Computed values

* In3Au5O4 (space group C2/m, No. 12): revTPSS mean density of states in a window of roughly ±0.4 eV centred on EF 0.180 states/eV per atom
* EuAu3Al7 (space group R-3c, No. 167): PBE+U V/N 19 Å³/atom
* hcp Y: PBEsol average Fermi velocity 2.645 10⁵ m/s
* AuGaCl4 (space group C2/m, No. 12): PBE+D3(BJ) V/N 24 Å³/atom